First-principles data

Crystal  Space group  System  Theory  Remark  Result
the aqueous oxidation of the Ge-Si bond of GeH2(SiH3)-SiH3 (a cluster model of SiGe) by H2O2  -  2 further explicit waters, etchant at 1 mol/L, an alternative to the lowest path found, one-step oxidation  r²SCAN-D4/SMD//B3LYP-D4  this method missed its lab check; ωB97M-V's barriers for Ge and SiGe are far above those from measured etch rates  free energy of activation ΔG_act (25 °C, max. rise from reactants or any prior minimum) 99.2 kJ mol⁻¹
splitting of surface-bound SiH2Cl2 into adsorbed SiHCl2 and one hydrogen adatom on the silicon-terminated (112) face of tetragonal WSi2 precovered with 12.9 oxygen atoms per square nanometer  -  slab area 1.24 × 10⁻¹⁴ cm² per cell  harmonic transition-state theory on r²SCAN+rVV10//rev-vdW-DF2  the same calculation in rev-vdW-DF2 missed its lab check on clean surfaces' barriers; the barrier may be too high, as the path starts above the reactants' lowest state; the surface itself rearranges; the layer rearranges into a higher form than its reference, and a lower one may exist; may include a further rebuilding of the surface  log10 of the reactive uptake coefficient at 300 °C, excluding site blocking by the layer -16.9
HCHO* → HCO* + H* on Mo(110) precovered with 10.7 F/nm²  -  slab area 1.12 × 10⁻¹⁴ cm² per cell  harmonic transition-state theory on optB88-vdW//rev-vdW-DF2  the same calculation in rev-vdW-DF2 missed its lab check on clean surfaces' barriers; the layer rearranges into a higher form than its reference, and a lower one may exist; the layer has a lower arrangement that the search missed  log10 of the forward rate constant in s⁻¹ at 200 °C 9.2; log10 of the forward rate constant in s⁻¹ at 300 °C 9.9; log10 of the forward rate constant in s⁻¹ at 400 °C 10.4; lg(k_rev/s⁻¹) at 300 °C, site-normalised, unit coverages 5.1
FeSi-type ruthenium monosilicide  -  Au interstitial (Au_i), chemical potentials referenced to the elemental phases  rev-vdW-DF2 with HSE06 band edges  an unsure finite-size correction; a lower state may be missing; not checked against measurements  E_form (E_F at midgap) 6.80 eV; equilibrium charge state for a mid-gap Fermi level 0.00 e
bare W(110)  -  band of the symmetric W-N stretch of N bonded to two C and two W (mixed with the motion of the slab's own bonds; one mode per cell) at the reacting site after the step SiMe3(NMe2) → SiMe3* + NMe2*, 1.1 nm² cell  rev-vdW-DF2  not checked against measurements; the product may have lower forms  out-of-plane IR intensity per cell 0.8 km/mol
NH2/NH-terminated β-Si3N4(0001) (6.0 NH2/nm², 6.0 NH/nm²)  -  etch step (*N)2SiF2 + CHF3(g) → (*N)SiF3 + *N(CHF2) (CHF3 breaking the Si-N back bond; once the site has reacted with 1 HF; the site also has a dative bond to *NH2), simulation box with 1.50 nm² in-plane area  r²SCAN+rVV10  charges from the smooth valence density  net atomic charge of the reacting Si in the TS from Bader analysis 3.21 e; net atomic charge of the reacting N in the TS from Bader analysis -2.06 e; net atomic charge of the reacting C in the TS from Bader analysis 1.45 e; net atomic charge of the reacting F in the TS from Bader analysis -0.83 e
rhombohedral LAO  R-3c  Mg–H complex (Mg_Al–H_i), charge 0, atom: O with 1 Al at 1.84 Å, 1 Mg at 2.00 Å and 4 La at 2.54 to 2.87 Å, 2.0 Å from the defect  r²SCAN ΔSCF  such values missed their lab check  O 1s core-level shift relative to the perfect crystal -0.40 eV; initial-state O 1s binding-energy shift with respect to the pristine crystal -0.37 eV; final-state contribution to the O 1s core-level shift relative to the perfect crystal -0.03 eV
hydroxylated (-111) surface of monoclinic HfO2 with 2.3 terminal OH/nm² and 2.3 bridging OH/nm²  -  band of the O-H stretch of weakly hydrogen-bonded OH bonded to Hf (one mode per cell) at the reacting site after the step O-H* + RuCp2 → O-Ru(C5H5)* + CpH, computational cell 1.3 nm² in area  GGA-PBEsol  such values missed their lab check in r2SCAN+rVV10; the product may have lower forms  harmonic frequency ω 3598 1/cm
Ta(110)/w-ZnO(0001)/Ta(110) capacitor in short circuit  -  8 cation planes thick, bcc Ta strained to fit the film, single domain, planes counted from the interface that the polarization points away from  r²SCAN+rVV10  not checked against measurements; an electrode reconstructed; an interface reacted  local density of states at the Fermi energy in cation plane 1 0.088 per eV per cation; local density of states at the Fermi energy in cation plane 2 0.016 per eV per cation; local density of states at the Fermi energy in cation plane 3 0.011 per eV per cation; local density of states at the Fermi energy in cation plane 4 0.0077 per eV per cation; local density of states at the Fermi energy in cation plane 5 0.0058 per eV per cation; local density of states at the Fermi energy in cation plane 6 0.0088 per eV per cation
copper (Cu)  Fm-3m  solute element Ge at the (100)-oriented free surface, Ge terrace adatom, non-reconstructed (9 -1 1) slab, steps ∥ [011], 11.4 Å terraces, 7.6 Å of step per adatom  GGA-PBEsol  converged only to about 0.04 eV  work function change relative to the clean surface 0.06 eV
transition state of the gas-phase ligand exchange NbBr5 + Al(N(CH3)2)3 → Nb(N(CH3)2)Br4 + Al(N(CH3)2)2Br  -  step 2 of 2 on the singlet surface  ωB97X-D3(BJ)  -  length of the Nb–Br bond that is cleaved in the reaction 2.72 angstrom; niobium-bromine bond order from Mayer analysis for the bond that the reaction breaks 0.73; length of the Al–N bond that is cleaved in the reaction 1.97 angstrom; aluminum-nitrogen bond order from Mayer analysis for the bond that the reaction breaks 0.53; d(Nb–N) for the bond formed by the reaction 2.14 angstrom; Nb-N MBO (bond formed on reaction) 0.71
diamond(100)-(2×1), with one H on each dimer atom, after adsorbing 15.8 O per nm²  -  reaction H2O(g) → O(surface) + H2(g), periodic surface cell, 1.01 nm² in area  rev-vdW-DF2//r²SCAN+rVV10  r2SCAN+rVV10 missed its lab check on metals  mean energy of reaction for building up this coverage from zero 0.75 eV
gaseous CuCl(C2Me2)  -  name: (2-butyne)chlorocopper  binary-encounter-Bethe (BEB) theory on Hartree-Fock orbitals with an ωB97M-V threshold  not checked against measurements; its ionization threshold is unsure  rate coefficient for ionization by electron impact (Maxwell–Boltzmann distribution, k_BT_e = 2 eV) 4.1e-16 m³/s; rate coefficient for ionization by electron impact (Maxwell–Boltzmann distribution, k_BT_e = 3 eV) 3e-15 m³/s; rate coefficient for ionization by electron impact (Maxwell–Boltzmann distribution, k_BT_e = 5 eV) 1.8e-14 m³/s
elementary step AlH(CH3)2* → Al(CH3)2* + H* on CoAl(110) (Al/Co termination, CH2CHCH2 precoverage 3.3 nm⁻²)  -  slab area 0.91 × 10⁻¹⁴ cm² per cell  harmonic transition-state theory on r²SCAN+rVV10//rev-vdW-DF2  the same calculation in rev-vdW-DF2 missed its lab check on clean surfaces' barriers; the slab's lower magnetic state isn't used  log10 of the forward rate constant in s⁻¹ at 200 °C 10.5; log10 of the forward rate constant in s⁻¹ at 300 °C 10.9; log10 of the forward rate constant in s⁻¹ at 400 °C 11.2; lg(k_rev/s⁻¹) at 300 °C, site-normalised, unit coverages 8.7; log10 of the reactive uptake coefficient at 300 °C, excluding site blocking by the layer 0.0
aluminum nitride (AlN)  -  Si–vacancy complex (Si_Al–V_N), total magnetic moment 1 μB for q = +3 and 0 μB for q = +2, metastable configuration at q = +3  HISS  one charge is never the lowest (negative U); the pair isn't bound at some charges; this method missed its lab check  (3+/2+) thermodynamic transition level above the valence band edge 0.96 eV; (3+/2+) thermodynamic transition level below the conduction band edge 5.65 eV
F-43m GaSb containing 2.7×10²⁰ cm⁻³ of Sn_Ga defects (1.56% of Ga sites)  -  periodically arranged neutral impurities, cell dimensions from r2SCAN+rVV10 for the undoped crystal, no spin-orbit interaction  TASK on r²SCAN geometries  not checked against measurements  number of free electrons per dopant atom 1